DFT results

Si(100)-(2×1), with one OH and one H on each dimer, and every OH on the same side of the row, C atom (in a molecule with no bond to the surface; bonded to H, C and N; one of 2 alike) of intact adsorbed 1,3-dimethylimidazol-2-ylidene, coverage 0.85 per nm²; r2SCAN+rVV10 (remark: the surface is metastable, as it has a lower form; at best metastable, as a reacted form is lower); length of the C–H bond 1.08 Å; length of the C–C bond 1.36 Å; length of the C–N bond 1.38 Å; vertical position with respect to the top non-H surface atom prior to adsorption 3.9 Å
cyclo[CCCHCHCHCH](ads) + O(ads) → cyclo[CCCCHCHCH](ads) + OH(ads) on Rh(100); rev-vdW-DF2; breaking C-H bond distance at the TS 1.56 Å; H–O distance in the transition state, forming bond 1.11 Å; absolute value of the transition-state imaginary frequency, frozen slab 647 cm⁻¹; net atomic Bader charges summed over the adsorbate in the transition state -0.97 e; ZPE correction to the forward barrier -0.13 eV
IrSi (space group Pnma), interstitial Cl, under 1 bar of Cl2, if no compound forms; r²SCAN (remark: not checked against measurements; the small cell strains the interstitial, raising its energy); log10 of the chlorine solubility (atoms per host atom) at 100 °C -70.1; log10 of the chlorine solubility (atoms per host atom) at 400 °C -41.1; log10 of the chlorine solubility (atoms per host atom) at 800 °C -27.5
freestanding HfO₂ membrane with (010) faces and 6 cation layers, derived from the polar oIII polymorph (Pca2_1), c as the polar axis, biaxial strain of -1.5%, no adsorbates; LDA on r2SCAN+rVV10 geometries (remark: not checked against measurements; it may have no barrier to the lower form; only metastable); γ_surf (mean of both faces, relative to the equally strained crystal) 2.39 J m⁻²; total energy minus that of the strain-free bulk P21/c structure 683.0 meV per cation; vacuum-level difference ΔE_vac between the two sides (absolute value) 0.00 eV
amorphous Ga-Zn oxide (Ga:Zn = 1:1), Ga atom (neighbours O at 1.84, 1.89 and 1.89 Å; H at 1.60 Å; nearest metal Zn at 2.84 Å; 1.6 Å from the defect) at an O vacancy holding one H (charge 0; as H on metal; the missing O was bonded to 2 Ga and 2 Zn; nearest metals Ga at 1.7 Å, Ga at 1.9 Å, Zn at 2.2 Å, Zn at 2.4 Å and Zn at 3.5 Å); LAK on r2SCAN geometries (remark: not checked against measurements; a learned potential made the glass; the isotropic part lacks core polarization; this form is never the stable one in HSE06); isotropic component of the ⁶⁹Ga hyperfine coupling tensor 280 MHz; smallest-magnitude principal value of the ⁶⁹Ga hyperfine tensor 266 MHz; intermediate-magnitude principal value of the ⁶⁹Ga hyperfine tensor 267 MHz; ⁶⁹Ga HFC tensor principal value of greatest magnitude 307 MHz
c-SrTiO₃:W (Pm-3m) with W_Ti on 12.5% of Ti sites, 2.1×10²¹ cm⁻³, periodic neutral impurities, r2SCAN lattice of the undoped host, spin-orbit coupling neglected; HSE06 on r2SCAN geometries (remark: not checked against measurements); centre energy of the second-lowest majority-spin W d band in the conduction band relative to E_v 3.90 eV; bottom of the second-lowest majority-spin W d level in the conduction band above the valence band edge 3.88 eV; upper edge of the second-lowest majority-spin W d resonance in the conduction band relative to the VBM 3.92 eV; filling fraction of the second-lowest W d level in the conduction band for the majority spin 0.0 %; second-lowest majority-spin W d conduction-band level weight on W 44 %
clean AlAs(001) with the c(4×4)β reconstruction, reaction AsH2C(CH3)3(g) → AsHC(CH3)3* + H* (dissociative adsorption) at the two atoms of one dimer (bare As and bare As), dimer at the centre of its block, simulation cell of 1.28 nm²; r2SCAN+rVV10 (remark: not checked against measurements; other bonds change too); product energy referenced to the separated reactants 0.77 eV
β-phase Si₃N₄ (0001) surface with areal densities of 6.0 NH₂/nm² and 6.0 NH/nm², band of the antisymmetric N-H stretch of weakly hydrogen-bonded NH2 bonded to Hf and Si (the lower in wavenumber of 2 such; one mode per cell) at the reacting site after the step N-H* + N-Hf(NH2)3* → (N)2Hf(NH2)2* + NH3 (earlier: HfCl4 binds at N-H and loses Cl as HCl, then NH3 replaces the grafted group's Cl with NH2, releasing HCl (three times)), in-plane cell area of 1.5 nm²; rev-vdW-DF2 (remark: not checked against measurements; the product may have lower forms); out-of-plane IR intensity per cell 6.1 km/mol
(La, W):Hf₀.₅Zr₀.₅O₂, antipolar orthorhombic Pbca, La/(all cations) = 12.5%, W/(all cations) = 6.25%, zero pressure, one Hf₁₃Zr₁₃La₄W₂O₆₄ SQS; r2SCAN+rVV10; mean Bader charge on La atoms 2.15 e; mean Bader charge on Hf atoms 2.73 e; mean Bader charge on Zr atoms 2.68 e; mean Bader charge on W atoms 3.11 e; mean Bader charge on O atoms -1.33 e
V_N carrying 2 extra F atoms near the Si₃N₄ interface with the polar faces of GaN, amorphous Si₃N₄ on GaN(0001) (Ga face), interface no. 1, 1.2 Å from the interface into the Si₃N₄; HISS (remark: one site in one model; not checked against measurements); total energy gain from adding 2 free F atoms, charge state +1 throughout 10.56 eV; energy to remove 2 F atoms to the free-atom limit, Fermi level at the top of the GaN valence band 8.04 eV; E_b relative to 2 isolated F atoms (E_b > 0 if bound), E_F at midgap of GaN 10.56 eV; binding energy vs. 2 free F atoms (bound if > 0), Fermi energy at the conduction-band minimum of GaN 8.95 eV
α-quartz SiO2 (space group P3221), Mg on Si's site next to interstitial Na, charge 0, spin 1/2, about C1 symmetry, nucleus: Si with 4 O at 1.60 to 1.64 Å, 1.64 Å from the atom with the most spin; PBEsol on HSE06 geometries (remark: the isotropic part lacks core polarization); ²⁹Si Fermi contact term 16.3 MHz; axial component b of the ²⁹Si hyperfine tensor (A∥ = a + 2b) -1.28 MHz
Mo(110)-(2×1) with 0.5 ML of O in threefold hollow sites, C atom (in C11H19O2; bonded to 4 C; one of 2 alike) of reacted 2,2,6,6-tetramethyl-3,5-heptanedione (enol) (split into C11H19O2 (on Mo) and H (on O)), 0.55 nm⁻² coverage; PBEsol ΔSCF on r2SCAN+rVV10 geometries (remark: not checked against measurements; other products may be lower); core-level C 1s binding-energy shift (relative to C bonded to 4 C in gaseous Hthd, a mean over 2 such atoms, after adding the adsorbate-free surface's work function) -0.27 eV
H₂O(ads) → OH(ads) + H(ads) on Ru(101̄5) at a C₂H₅ precoverage of 5.9 nm⁻², in-plane cell area 1.35 nm²; r2SCAN+rVV10//rev-vdW-DF2 (remark: the same calculation in rev-vdW-DF2 missed its lab check on clean surfaces' barriers; the layer has a lower arrangement that the search missed; the search may have missed a lower arrangement of the layer; it binds differently on the clean surface); E_TS(covered) − E_TS(clean), both relative to the gas phase 0.59 eV
As vacancy near the interface of pseudomorphic In₀.₅Al₀.₅As on In₀.₅Ga₀.₅As(001), 6.6 Å deep in In₀.₅Ga₀.₅As from interface 1, site coordinated by 2 Ga and 2 In; HISS (remark: one site in one model; the same calculation in HSE06 missed its lab check); effective correlation energy U_eff at charge state +2 -0.57 eV; effective correlation energy U_eff at charge state +1 1.39 eV
NiAl (space group Pm-3m), V migration by the vacancy mechanism, on Ni's site, paired with a vacancy of Ni; r²SCAN (remark: this method missed its lab check; an upper bound); Q at fixed vacancy concentration 2.78 eV
amorphous indium gallium oxide with an atomic In:Ga ratio of 1:1, In atom (bonded to 5 O and 1 H; to 6 O without the defect; 1.99 Å from the defect) at an O vacancy holding one H (charge +1; as H on metal; the missing O was bonded to 3 In and 1 Ga; nearest metals In at 2.5 Å, In at 2.5 Å, In at 2.7 Å, Ga at 2.7 Å and In at 3.0 Å); r²SCAN (remark: not checked against measurements; a learned potential made the glass; includes a lasting rearrangement of the glass; without the cell's charged background, about 0.2 eV higher per unit of positive charge; with the core hole its sign may differ); initial-state In 1s binding energy relative to the average for indium in the defect-free film -0.05 eV; defect-induced initial-state shift in the In 1s binding energy of the same atom -0.07 eV
HfZrO₄ (space group Pc), F_O–Sr_Hf complex, polar orthorhombic phase, Hf and Zr in alternate (001) planes, charge 0, spin 1/2, on the O site with 2 Hf and 1 Zr at a mean 2.11 Å, about C1 symmetry, nucleus: Hf with 7 O at 2.09 to 2.19 Å, 2.12 Å from the atom with the most spin; DD-PBE0 on HSE06 geometries (remark: this charge is never the stable one; the defect's images may have set the spin's place); ∫(ρ↑ − ρ↓) dV over the atom's Voronoi cell -0.006 electrons
dangling bond of Ge3≡Ge• type near the Ge(001)/GeO₂ interface, 0.9 Å into the Ge from interface 1, total charge 0, reaction: Ge-H + HCl → Ge-Cl + H2; HSE06 + transition-state theory with a kT/h prefactor (remark: one path at one site in one model; not checked against measurements); log10 of the forward rate constant (s⁻¹) from the ZPE-corrected barrier at 125 °C -7.9; log10 of the forward rate constant (s⁻¹) from the ZPE-corrected barrier at 400 °C 0.8; log10 of the reverse-reaction rate per second with zero-point vibrational energy correction, 125 °C -0.7; log10 of the reverse-reaction rate per second with zero-point vibrational energy correction, 400 °C 5.1
Nb (space group Im3̄m), Nb-site Ru impurity at the screw dislocation (b = 1/2⟨111⟩), b = 1/2⟨111⟩, ξ ∥ ⟨111⟩, defect repeated periodically every 8.5 Å along the line; PBEsol; shortest bond length of Ru at the dislocation core 2.70 Å; Löwdin charge on Ru at the dislocation core 0.15 e; core-centre distance of the minimum-energy site 8.9 Å; excess Voronoi cell volume at its preferred segregation site in the solute-free core -0.6 %
amorphous 5:1:6 indium-gallium-zinc oxide, O atom (bonded to 1 In and 3 Zn; 3.01 Å from the defect) at interstitial H (charge -1; as H on metal; nearest metals Zn at 1.7 Å, In at 1.9 Å, Zn at 2.2 Å, Zn at 3.3 Å and Zn at 3.3 Å); r²SCAN (remark: such values missed their lab check; a learned potential made the glass; usually not the lowest form at this charge); C_Q(¹⁷O) -1.11 MHz; quadrupolar asymmetry parameter η_Q 0.89
amorphous gallium zinc oxide with an atomic Ga:Zn ratio of 1:2, O atom (bonded to 2 Ga and 1 Zn; 2.74 Å from the defect) at an O vacancy (charge +2; the missing O was bonded to 1 Ga and 2 Zn; nearest metals Zn at 1.7 Å, Ga at 2.6 Å, Zn at 3.1 Å, Zn at 3.2 Å and Ga at 3.3 Å); HSE06 on r2SCAN geometries (remark: such values missed their lab check; a learned potential made the glass); C_Q(¹⁷O) 3.40 MHz
bixbyite Y₂O₃, Ge_Y–Hᵢ complex, charge -1, spin 1/2, on the Y site with 6 O at a mean 2.28 Å, about C1 symmetry, nucleus: Ge with 2 O at 1.92 to 1.93 Å, part of the defect and with the most spin; DD-PBE0 on HSE06 geometries (remark: this charge is never the stable one; the isotropic part lacks core polarization); a_iso(⁷³Ge) 42.2 MHz; anisotropic ⁷³Ge hyperfine coupling constant b (A∥ = a + 2b) -30.8 MHz
cubic diamond (C), Hg_C, charge 0, spin 1, about C2v symmetry, nucleus: C with 3 C at 1.47 to 1.51 Å and 1 Hg at 1.91 Å, 3.14 Å from the atom with the most spin, mean of 2 alike; HSE06; isotropic HFCC for ¹³C 5.81 MHz; b(¹³C) (where A∥ = a + 2b) 7.98 MHz; ∫(ρ↑ − ρ↓) dV over the atom's Voronoi cell 0.135 electrons; spin-up minus spin-down s occupation in the atom's PAW sphere 0.004 electrons; net p-electron spin within the atom's projector augmented-wave sphere 0.088 electrons
unsupported monoclinic θ-Al₂O₃(2̄01) film (C2/m, 6 cation layers), 2 HF adsorbed per side per 41 Å², (2×1) surface unit cell, indices of the 11.8 × 2.9 × 5.6 Å bulk cell; PBEsol on r2SCAN+rVV10 geometries (remark: not checked against measurements); γ_surf (mean of both faces, relative to the crystal and free HF at 0 K) -0.42 J m⁻²; E − E(bulk R3̄c corundum + free HF) at 0 K 4.2 meV per cation; parent-phase energy relative to α-corundum (R3̄c) 94.7 meV per cation; average adsorption energy E_ads per HF molecule, referenced to the clean slab (negative if favourable) -2.197 eV